Computed values

Co at the Σ5 (001) twist grain boundary in fcc Cu, substituting for Cu, 3.13 solute atoms per nm² by r²SCAN + Landauer transport (remark: this method missed its lab check on pure metals' clean boundaries; the functionals differ widely on the added resistance; what a magnetic solute adds depends strongly on the functional; may not be converged) => RA_↑ 0.316 fΩ m², spin-down specific resistance 0.405 fΩ m²
antiparallel bilayer of Bi2Se3 in AbCaB CbAcB stacking, stacking notation starts at the bottom, capitals mark anions by rev-vdW-DF2 (remark: not checked against measurements) => electrostatic potential of the top vacuum region relative to the bottom one 24.3 mV, wavenumber of the rigid-layer shear mode 12.1 cm^-1, rigid-layer breathing mode frequency 19.8 cm^-1, interlayer electrostatic potential difference (top minus bottom, averaged over each layer's atoms) 18.5 mV
titanium disilicide (TiSi2) [No. 63], Rh in an interstitial position by optB86b-vdW on r²SCAN geometries (remark: not checked against measurements) => Rh defect formation energy (reference: elemental bulk Rh) 0.50 eV
ceria (CeO2) [No. 225], Gd substitutional on Ce by DD-RSH-CAM (remark: r2SCAN misplaces the host's 4f levels; this method missed its lab check) => trap level Et − Ev (3+/2+) 0.84 eV, trap depth Ec − Et (3+/2+) 4.30 eV, trap level Et − Ev (2+/-) 1.47 eV, trap depth Ec − Et (2+/-) 3.66 eV
SiCl4(ads) → SiCl3(ads) + Cl(ads) on NbSi2(10-12) (Si termination, Br precoverage 6.5 nm⁻²), slab cell with a surface area of 1.53 nm² by RPBE//rev-vdW-DF2 (remark: the surface itself rearranges; the layer rearranges into a higher form than its reference, and a lower one may exist; DFT didn't follow the whole path) => ETS − E(gas-phase reactant) 3.97 eV, difference in gas-referenced transition-state energy between the covered and clean surfaces (covered − clean) 2.99 eV
4H-silicon carbide [No. 186], Os substitutional on Si, 4H phase, q = 0, Si lattice site with 4 Si–C distances of 1.89–1.90 Å by DFT (r2SCAN) (remark: such values missed their lab check; the frozen core may make Si's shifts 10 to 20% too large) => initial-state Si 2p core-level shift (CLS) in binding energy vs. pristine bulk, mean over 11 atoms 3.1 Å from the defect centre -0.05 eV
anatase titanium dioxide, Mg substitutional on Ti, spin-polarized, total moment 1 μB at charge state +1 and 0 μB at charge state 0 by hybrid DFT (HSE06) (remark: the same atoms are lower as another defect; the host itself traps this carrier about as well) => trap level Et − Ev (+/0) 0.82 eV, trap depth Ec − Et (+/0) 2.85 eV
Ir(CH2CHCH2)(CO)3(ads) → Ir(CH2CHCH)(CO)3(ads) + H(ads) on Ir(211) at an O precoverage of 7.7 nm⁻², slab cell with a surface area of 1.82 nm² by harmonic transition-state theory on RPBE//rev-vdW-DF2 (remark: an adsorbed state may be short-lived; it may split as it lands; a lower path, on which other bonds change too, may exist; the path may rise further; only an estimate, as no saddle converged; may be too fast, as any rise to the separated fragments isn't counted; the reactant is unbound in this method, so this means little) => 200 °C forward rate constant, log10(k/s⁻¹) 1.9, 300 °C forward rate constant, log10(k/s⁻¹) 3.8, 400 °C forward rate constant, log10(k/s⁻¹) 5.1
LaAlO3 in non-crystalline form, reaction Al-O + H2 → Al-H + H-O of one molecule with one Al-O bond, in the product, attacked Al[4O] on a representative 1.78 Å bond, leaving O[2Al, 1La] at 114° and 122° to the bond by r²SCAN+rVV10 (remark: a learned potential made the glass; other bonds change too) => distance between the attacked Al and the leaving O 3.34 Å, Al(attacked)–H(attacking, from the molecule) distance 1.62 Å, distance of the transferred hydrogen from the incoming molecule's attacking hydrogen 1.30 Å, distance d(O–H) between the leaving and transferred atoms 0.99 Å
GaN(10-10) passivated by one OH on each outermost Ga and one H on each outermost N, after replacing 1.0 OH per nm² by F, 0.99 nm² slab cell by HSE06//r²SCAN+rVV10 => E_vac(modified) − E_vac(unmodified), each relative to the potential deep in the slab 0.23 eV
a Si vacancy near the interface of SiO2 on Si(001) (model 3), 7.6 Å into the Si from interface 1, at a site bonded to 4 Si by DFT (r2SCAN) (remark: one site in one model; one charge is only metastable; the same calculation in HSE06 missed its lab check) => Et − Ev (+2/+1), Si -0.37 eV
initially clean Ru(0001) surface with O at a coverage of 7.9 × 10¹⁴ cm⁻², recoil ejection of Ru from the surface, surface-normal outward recoil, Ru with 9 Ru-Ru / 2 Ru-O bonds to the surface, 1.16 Å below the topmost atom, lateral cell 0.76 nm², 0 K by DFT (r2SCAN) => mean d_Ru-Ru to the surface prior to the kick 2.69 Å, mean length of its Ru–O bonds with the surface prior to the kick 2.00 Å, Bader partial charge on the recoil ruthenium atom before it is kicked 0.47 e, pre-recoil average Bader net charge of the oxygen atoms bonded to it -0.79 e, pre-recoil average Bader net charge of the ruthenium atoms bonded to it 0.23 e
amorphous phase of In-Ga-Zn-O with 4:2:3 cation stoichiometry, H atom (neighbours Zn at 1.64 Å (which has 3 O), Zn at 1.89 Å (3 O); nearest O at 2.58 and 2.69 Å) at an O vacancy holding one H (charge -1; as H on metal; the missing O was bonded to 1 In, 1 Ga and 2 Zn; nearest metals Zn at 1.6 Å, Ga at 1.7 Å, Zn at 2.0 Å, In at 2.6 Å and Zn at 3.2 Å) by HSE06 on r²SCAN geometries (remark: such values missed their lab check, which had only other elements; a learned potential made the glass; it may ionize in a larger cell; metals trap two of the electrons, and in HSE06 such forms are almost never as stable as charge +1) => ²H C_Q 0.053 MHz, quadrupolar asymmetry parameter ηQ 0.34
shorted capacitor of wurtzite Al0.67Sc0.33N (0001) on Pt(111) and under Pd(111), 8 cation planes thick, ordered alloy with zigzag chains of the rarer cation, fcc Pt and fcc Pd strained to fit the film, abrupt single-domain model by PBEsol on r²SCAN+rVV10 geometries (remark: not checked against measurements) => ΔΦBn (mean of top and bottom interfaces, up minus down polarization) -0.27 eV, net energy change on reversing the polarization from down to up 0.10 J m-2
indium gallium oxide (amorphous, 1 In per 5 Ga), O atom (bonded to 3 Ga; 3.09 Å from the defect) at an O vacancy (charge 0; the missing O was bonded to 3 Ga; nearest metals Ga at 1.5 Å, Ga at 1.7 Å, Ga at 1.9 Å, Ga at 3.6 Å and Ga at 3.6 Å) by LAK on r²SCAN geometries (remark: such values missed their lab check; a learned potential made the glass) => ¹⁷O quadrupole coupling constant (C_Q) 6.02 MHz
wurtzite ZnO doped with 25% Cd on the cation sites, uniform switching path through layered-hexagonal, (0001) film, ε_biax = -2%, one quasirandom Zn36Cd12O48 cell by HSE06 on r²SCAN+rVV10 geometries (remark: not checked against measurements) => activation barrier for ferroelectric switching 364.6 meV per formula unit
amorphous phase of In-Ga-Zn-O with 1:1:2 cation stoichiometry, O atom (neighbours Zn at 1.97 Å (which has 4 O), Zn at 1.97 Å (4 O), Ga at 2.00 Å (5 O), Zn at 2.08 Å (4 O); 2.56 Å from the defect) at an O vacancy (charge +2; the missing O was bonded to 4 Zn; nearest metals Zn at 1.9 Å, Zn at 2.2 Å, Zn at 2.4 Å, Zn at 2.7 Å and Zn at 2.9 Å) by LAK on r²SCAN geometries (remark: such values missed their lab check; a learned potential made the glass) => ¹⁷O quadrupole coupling constant (C_Q) 3.28 MHz, quadrupolar asymmetry parameter ηQ 0.40
indium gallium oxide (amorphous, 1 In per 1 Ga), In atom (neighbours O at 2.04, 2.14, 2.17 and 2.51 Å; H at 1.73 Å; nearest metal Ga at 3.22 Å; 1.73 Å from the defect) at an O vacancy holding two H (charge 0; as two H on metals; the missing O was bonded to 2 In and 1 Ga; nearest metals Ga at 1.7 Å, In at 2.2 Å, In at 2.2 Å, In at 3.6 Å and Ga at 3.7 Å) by DFT (r2SCAN) (remark: such values missed their lab check, which had only other elements; a learned potential made the glass) => ¹¹⁵In quadrupole coupling C_Q (eQV_zz/h) -442 MHz, quadrupolar asymmetry parameter ηQ 0.23
reaction Hf(CH3O)(MeCp)2(CH3)* → Hf(CH3O)(MeCp)2* + CH3* on Si-terminated HfSi(210) (axes b < c < a) by rev-vdW-DF2 (remark: this method missed its lab check) => barrier height from the adsorbed reactant to the transition state 0.63 eV, ETS − E(gas-phase reactant) -1.27 eV
gas-phase formation of WH3(O)F and BH2F from WH2(O)F2 and BH3 via ligand exchange by transition-state theory with Eckart tunneling on PBE0-D3(BJ)//ωB97X-D3(BJ) (remark: not checked against measurements; in ωB97M-V at 300 °C it's limited by collisions, so only an upper bound; overstated, as the saddle lies below the reactants) => log₁₀ of the second-order rate constant (cm³ molecule⁻¹ s⁻¹) in the infinite-pressure limit at 100 °C -9.2, log₁₀ of the second-order rate constant (cm³ molecule⁻¹ s⁻¹) in the infinite-pressure limit at 200 °C -9.2, log₁₀ of the second-order rate constant (cm³ molecule⁻¹ s⁻¹) in the infinite-pressure limit at 300 °C -9.1, log₁₀ of the second-order rate constant (cm³ molecule⁻¹ s⁻¹) in the infinite-pressure limit at 400 °C -9.1
SiO2(101) (α-cristobalite, 4.9 single silanols/nm²), reaction O-SiHMe2* + H2O → O-SiMe2(OH)* + H2 (co-reactant's ligand exchange; following O-H* + SiH2Me2 → O-SiHMe2* + H2; the grafted Si is bonded to one O of the surface), A_cell = 1.63 nm² by HSE06-D3(BJ)//r²SCAN+rVV10 with a CCSD(T) cluster correction (remark: r2SCAN+rVV10 missed its lab check on barriers) => transition-state energy above the adsorbed reactants 1.73 eV, energy of the activated complex with the isolated reactants taken as zero 1.11 eV, backward activation energy from the adsorbed product complex 2.54 eV
monoclinic hafnium oxide [No. 14], Pd substitutional on Hf, charge +1, spin 1/2, about C1 symmetry, nucleus: O with 3 Hf at 2.04 to 2.18 Å, 2.72 Å from the atom with the most spin by hybrid DFT (HSE06) => ¹⁷O principal hyperfine coupling constant (smallest in magnitude) -0.77 MHz, principal component of A(¹⁷O) with the second-largest magnitude -1.14 MHz, ¹⁷O principal hyperfine coupling constant (largest in magnitude) -28.1 MHz, core-polarization contribution to the ¹⁷O isotropic hyperfine coupling constant 7.53 MHz
an interstitial O2 molecule in amorphous Ga-Zn oxide (Ga:Zn = 1:1), at a site beside a void where it rests at charge 0 as a triplet O2 molecule, with O bonded to Zn at 2.33 Å, and O bonded to no metal by DD-PBE0 (remark: a learned potential made the glass; not checked against measurements, and a related check on crystals missed; one site in one model; includes a lasting rearrangement of the glass) => trap depth Ec − Et (0/2-) 1.67 eV, trap depth Ec − Et (-/2-) 1.37 eV
amorphous phase of In-Ga-Zn-O with 1:2:1 cation stoichiometry, Zn atom (neighbours O at 2.01, 2.04 and 2.13 Å; H at 1.76 Å; nearest metal Ga at 2.69 Å; 1.72 Å from the defect) at an O vacancy holding one H (charge 0; as H on metal; the missing O was bonded to 2 Ga and 1 Zn; nearest metals Zn at 1.7 Å, Ga at 1.9 Å, Ga at 1.9 Å, Ga at 3.1 Å and Zn at 3.3 Å) by HSE06 on r²SCAN geometries (remark: a learned potential made the glass; it may ionize in a larger cell; this form is never the stable one in HSE06) => spin-up minus spin-down s-electron count in the atomic PAW sphere 0.035 electrons, p spin population ρp inside the atom's PAW sphere 0.032 electrons, d component of the site-projected spin magnetisation (PAW sphere) 0.015 electrons
amorphous In-Ga-Zn oxide (In:Ga:Zn = 1:3:6), O atom (bonded to 1 Ga and 3 Zn; 3.04 Å from the defect) at an O vacancy holding two H (charge 0; as two H on metals; the missing O was bonded to 4 Zn; nearest metals Zn at 1.8 Å, Zn at 2.1 Å, Zn at 2.4 Å, Zn at 2.8 Å and Ga at 3.4 Å) by HSE06 on r²SCAN geometries (remark: such values missed their lab check; a learned potential made the glass) => ¹⁷O quadrupole coupling constant (C_Q) 4.15 MHz
amorphous phase of In-Ga-Zn-O with 1:3:2 cation stoichiometry, O atom (bonded to 1 In and 2 Ga; 3.64 Å from the defect) at interstitial H (charge +1; as a hydroxyl; nearest metals Ga at 2.3 Å, Ga at 2.4 Å, Zn at 2.5 Å, Zn at 2.9 Å and Ga at 3.1 Å) by DFT (r2SCAN) (remark: such values missed their lab check; a learned potential made the glass; includes a lasting rearrangement of the glass) => ¹⁷O quadrupole coupling constant (C_Q) 2.90 MHz, quadrupolar asymmetry parameter ηQ 0.70
breaking of the Si-O bond of Si(OH)3-OH by the OH⁻ anion in aqueous medium, 4 additional explicit water molecules, 1 M etchant, associative mechanism by ωB97M-V/C-PCM//B3LYP-D4 (remark: this method missed its lab check) => activation free energy at 25 °C (largest rise from the reactants or any earlier minimum) 49.5 kJ/mol, log10 k (Eyring, per bond, k in s⁻¹, 25 °C, 1 M etchant) 4.1
YAl [Cmcm], randomly placed Al vacancies, 6.2 per 100 lattice sites, or 12% of the Al sites by DFT-PBEsol (remark: even the perfect host changes shape in PBEsol, so it may not keep this structure; many defects may have changed form on relaxing; a cell changed shape, which a film might not allow; not fully relaxed) => closest Al···Al contact 2.55 Å, minimum Al–Y nearest-neighbor distance 2.91 Å, closest Y···Y contact 3.34 Å
amorphous In-Ga-Zn oxide (In:Ga:Zn = 5:1:6), O atom (bonded to 3 In and 1 Zn; 3.51 Å from the defect) at interstitial H (charge +1; as a hydroxyl; nearest metals In at 2.5 Å, In at 2.6 Å, In at 2.7 Å, Ga at 2.7 Å and Zn at 3.0 Å) by DFT (r2SCAN) (remark: not checked against measurements; a learned potential made the glass; without the cell's charged background, about 0.2 eV higher per unit of positive charge; with the core hole its sign may differ) => initial-state O 1s binding energy relative to the average for oxygen in the defect-free film 0.02 eV, defect-induced initial-state shift in the O 1s binding energy of the same atom 0.18 eV
freestanding (101)-oriented tetragonal ZrO2 (P42/nmc) thin film with a thickness of 6 cation layers, planes indexed using lattice constants 3.6, 3.6, 5.2 Å, after adsorption of 2 H2O on each face of the 45 Å² cell by LDA on r²SCAN+rVV10 geometries (remark: the same calculation in r2SCAN+rVV10 missed its lab check) => surface energy (mean of both faces, relative to the crystal and free H2O at 0 K) 0.3 J m-2, ΔE_ads per H2O vs. the bare slab (exothermic if negative) -1.548 eV
hydroxylated α-Al2O3(0001) (15.3 bridging OH/nm²), Si atom (in a molecule with no bond to the surface; bonded to O and 3 C) of intact adsorbed SiMe3(OEt), surface concentration Γ = 0.73 nm⁻² by r²SCAN+rVV10 => silicon–oxygen bond length 1.67 Å, minimum bond distance r_min(Si–C) 1.85 Å, largest bond length d(Si–C) 1.87 Å, height h above the top non-H atom of the adsorbate-free slab 3.6 Å
homogeneous gas-phase protolytic reaction between Mo(NH2)Cl4 and NH3 producing Mo(NH2)2Cl3 and HCl by PW6B95-D3(BJ)//ωB97X-D3(BJ) (remark: the same calculation in ωB97M-V missed its lab check on activation energies) => enthalpy barrier at 298 K with respect to the free reactants on the doublet potential energy surface 30.4 kJ/mol